Simulation summary

α-aluminum oxide in No. 167, Hf on the Al site (Hf_Al), charge state +1 | r2SCAN (remark: such values missed their lab check) | initial-state O 1s binding-energy shift from the perfect crystal (mean over 3 atoms 2.0 Å from the defect's centre): 0.90 eV | initial-state O 1s binding-energy shift from the perfect crystal (mean over 3 atoms 2.1 Å from the defect's centre): 0.71 eV | initial-state O 1s binding-energy shift from the perfect crystal (mean over 3 atoms 3.2 Å from the defect's centre): 0.47 eV
IGZO in No. 10, O vacancy neighboring N on the O site (V_O–N_O), Ga and Zn ordered in rows, charge 0, spin 1/2, on the O site with 2 Ga and 2 Zn at a mean 1.99 Å and the O site with 2 Ga and 2 Zn at a mean 2.03 Å, about C1 symmetry, nucleus: In with 6 O at 2.15 to 2.23 Å, 3.64 Å from the atom with the most spin | DD-PBE0 on HSE06 geometries (remark: this charge is never the stable one; the isotropic part lacks core polarization) | isotropic ¹¹⁵In hyperfine coupling a: 77.7 MHz | axial ¹¹⁵In hyperfine coupling b (A∥ = a + 2b): 2.13 MHz
CH3 adsorbed on Cu(111), in-plane cell area 0.9 nm² | rev-vdW-DF2 (remark: a forced packing, past saturation) | work function (12.2 per nm²): 4.78 eV | mean Bader charge per adsorbate (12.2 per nm²): -0.29 e
the gas-phase dissociative electron attachment e⁻ + c-C4H8 → C4H7⁻ (SMILES [CH]1CCC1) + H, parent molecule: cyclobutane | B2GP-PLYP-D3(BJ)//ωB97X-D3(BJ) (remark: not checked against measurements) | thermochemical threshold energy at 0 K: 4.29 eV
fragmentation of adsorbed W(CH3)6 into W(CH3)5 and CH3 adspecies on Si-terminated t-WSi2(112) | rev-vdW-DF2 | W-C distance in the transition state (breaking bond): 2.34 Å | magnitude of the transition state's imaginary frequency (rigid slab): 265 cm-1 | net Bader charge on the adsorbate in the transition state: -0.02 e | zero-point correction to the forward barrier: -0.03 eV
tetragonal (P42/nmc) HfO2 with Al on 3.12% of the cation sites and V on 3.12% of the cation sites, stress-free, one quasi-random Hf30AlVO64 cell | r2SCAN+rVV10 (remark: not checked against measurements; the tetragonal cell is distorted, and is tetragonal only on average) | mean optical permittivity: 4.78
the gas-phase ion-pair formation e⁻ + Zr(allyl)Cl3 → Zr(allyl)Cl2⁺ + Cl⁻ + e⁻ | B2GP-PLYP-D3(BJ)//ωB97X-D3(BJ) (remark: not checked against measurements) | thermochemical threshold energy at 0 K: 7.85 eV
Cl⁺ elimination from InCl2(NH2)⁺ in vacuum to yield InCl(NH2) | ωB97M-V//ωB97X-D3(BJ) (remark: not checked against measurements) | dissociation energy at 0 K: 7.50 eV
a shorted capacitor of tetragonal (P4mm) PbTiO3 (001) between Pt(001) electrodes, 17 cation planes thick, ending in TiO2, fcc Pt strained to fit the film, abrupt single-domain model, with Hf in place of all the outermost cations at its top interface, polarized toward the top interface | PBEsol with a finer k-mesh on r2SCAN+rVV10 geometries (remark: the same calculation in HSE06 missed its lab check; a band edge may be pinned at the Fermi level) | electron barrier (interface that the polarization points away from): 0.89 eV | electron barrier (interface that the polarization points toward): 1.40 eV | hole barrier (interface that the polarization points away from): 0.84 eV | hole barrier (interface that the polarization points toward): 0.33 eV
(100) 180° DW in the tetragonal phase of PbTi0.750Zr0.250O3, 180-site random alloy, single realization | LDA on r2SCAN+rVV10 geometries (remark: not checked against measurements; may not be converged with the cell's length) | mean barrier for the wall to move one step, held flat: 68 mJ/m²
a 5-atom Mo cluster on TiN(111), with a full layer of O in the places of the next N, lowest form found, unreacted with the surface | PBEsol (remark: the same calculation in r2SCAN+rVV10 missed its lab check; an idealized termination) | binding energy per atom against isolated adatoms (positive if bound): 0.57 eV | energy to detach one atom as an isolated adatom: 0.95 eV | energy per atom relative to the bulk metal: 2.56 eV | binding energy per atom against free atoms (positive if bound): 4.56 eV | energy to split into adsorbed clusters of 3 and 2 atoms: 2.78 eV
unimolecular decomposition of Ta(GeH3)Cl4(g) to Ta(GeH3)Cl3(g) and Cl(g) | B2GP-PLYP-D3(BJ)//ωB97X-D3(BJ) (remark: not checked against measurements) | bond dissociation energy at 0 K: 3.97 eV
m-hafnia, oxygen–hafnium divacancy (V_O–V_Hf), charge -1, spin 1/2, on the O site with 3 Hf at a mean 2.08 Å, about C1 symmetry, nucleus: Hf with 7 O at 2.04 to 2.26 Å, 4.6 Å from the atom with the most spin | r2SCAN on HSE06 geometries (remark: this charge is never the stable one) | net spin on the atom (in its Voronoi cell): 0.002 electrons
Si0.5Ge0.5(100)-2×1 capped with one H per dimer atom, etch step (*Ge)(*GeH)(*Si)SiF + HF(g) + H2O(g) → (*Ge)(*Si)SiF2 + *GeH2 + H2O(g) (HF breaking the Si-Ge dimer bond, with H2O as the proton's relay), initial bond lengths at one Si site: Si–F 1.61 Å, Si–Si 2.36 Å, Si–Ge 2.39 and 2.45 Å, cell area 1.22 nm² | ωB97M-V//r2SCAN+rVV10 (remark: not checked against measurements; one random arrangement of the alloy) | co-adsorption energy of both molecules before reaction (negative if bound): -0.85 eV | reaction energy (from the separated reactants to the separated products): -1.57 eV | reaction energy (from the separated reactants to the adsorbed products, before desorption): -1.78 eV | desorption energy of the gaseous product: 0.22 eV
hydrogenated amorphous silicon carbonitride (SiCN:H) with 39% H (modelled as Si36N22C28H54), reaction Si-N + H2S → Si-SH + H-N of one molecule with one Si-N bond, at one 1.71 Å bond picked for a low transition state, with the attacked Si bonded to 4 N, and the leaving N to 1 H and 2 Si at angles of 112° and 127° to the bond | PBE0-D3(BJ) on r2SCAN+rVV10 geometries (remark: barely checked against measurements; the glass is a bond-switching model; probably about 0.2 eV too low, to judge by coupled cluster on molecules; the attacked bond doesn't fully break; a higher saddle may lie on the way; the product is barely a minimum) | transition-state energy (relative to the free gas and the empty glass): 0.06 eV | activation barrier (from the molecule's lowest state beside the bond): 0.52 eV
Y/Nb co-doped tetragonal ZrO2 (P42/nmc) with 6.25% Y and 6.25% Nb on the cation sites, zero pressure, one Zr28Y2Nb2O64 SQS | HSE06 (remark: the same calculation in r2SCAN+rVV10 missed its lab check) | mean static permittivity (at fixed strain): 46.2 | lowest principal static permittivity (at fixed strain): 20.3 | middle principal static permittivity (at fixed strain): 55.6 | highest principal static permittivity (at fixed strain): 62.8